{"compound": "NiCu3", "space_group": "Pm-3m", "method": "r²SCAN", "E_form [eV atom⁻¹]": 0.0}
{"compound": "GaSc2YN4", "space_group": "C2/m", "system": "-2.4% axial strain in the [001] direction", "method": "PBEsol", "remark": "doubtful: the gap is so narrow that the bands may be inverted", "average electron effective mass [m_0]": 0.19}
{"compound": "Ca6SrGe", "space_group": "P4/mmm", "system": "with the lattice vectors of SrCa6Pb", "method": "PBE", "remark": "doubtful: the k-mesh, or the interpolation on it, may be too coarse", "electronic density of states near the Fermi level (within about 0.2 eV) [states/eV per atom]": 0.848}
{"compound": "GaAl2AsSb2", "space_group": "Cm", "method": "MACE-MPA-0 (machine-learned potential)", "remark": "without LO-TO splitting", "highest Γ-point phonon frequency [cm^-1]": 309}